Within MACE-MPA-0+D3(BJ) (machine-learned potential), B20 RuGe (remark: without LO-TO splitting) is found to have a highest optical phonon frequency at Γ of 291 cm⁻¹.